LiAgAlGaS4 (I-4) / AK13 / electron effective mass: 1.53 electron masses
BaTa2O6 (P-31m) / TM (remark: doubtful) / electron effective mass: 2.28 electron masses